Calculated properties

1. rock-salt LaP [Fm-3m], +3% biaxial strain in the (001) plane, other dimensions held: PBEsol (remark: without LO-TO splitting) ω_max(Γ) 184 cm^-1
2. GeBiSbTe4, sheet: PBE (remark: without LO-TO splitting) ω_max(Γ) 177 cm^-1